Computed values

- molybdenum diphosphide (MoP2) [Cmc2_1], Y substituting for Mo (Y_Mo), 1 out of 12: SG4 (remark: doubtful: it includes the strain energy of another functional's geometry) substitution energy E_sub 1.30 eV
- L12 TiPt3 [Pm-3m], Zn substituting for Ti, 1 in 8: PBEsol (remark: doubtful) substitution energy E_sub 1.13 eV
- Sc2GeTe [P63/mmc], Sb substituting for Ge, 1 in 8: BEEF-vdW (remark: doubtful: it includes the strain energy of another functional's geometry) substitution energy E_sub -0.31 eV
- defect chalcopyrite zinc selenogallate [I-4], Bi substituting for Zn (Bi_Zn), 1 out of 5: PBEsol substitution energy E_sub 2.70 eV
- CuMg5Rh6 [C2/m], Pd substituting for Rh (Pd_Rh) (next to 2 Cu, 6 Mg and 6 Rh), 1 out of 12: r2SCAN+rVV10 substitution energy E_sub -0.70 eV
- Cu2HgSiSe2Te2 [C2], I substituting for Se, 1 in 8: GAM (remark: doubtful) substitution energy E_sub 0.48 eV
- Pb2Se5Sn4Te [P3m1], Au substituting for Sn (Au_Sn) (site 2 of 4), 1 out of 12: HSE06 (remark: doubtful: the cells may differ in a second way, such as a distortion that only some of them made, so their differences needn't come from the stated change) substitution energy E_sub 1.20 eV
- Pt3Ru2 [R-3m], Au substituting for Pt (Au_Pt) (next to 12 Pt), 1 out of 21: PBEsol substitution energy E_sub 0.34 eV